First-principles data

Crystal & Case & Method & Remark & Stable charge across the gap of Si0.75Ge0.25 [e] \\
\hline
N on Si's site with added H near the interface of SiO2 on Si0.75Ge0.25(001) strained to Si & 8.1 Å into the Si0.75Ge0.25 from interface 1 & hybrid DFT (HSE06) & one site in one model; shallow levels aren't counted; the passivant doesn't stay bonded at the defect & 0.00 \\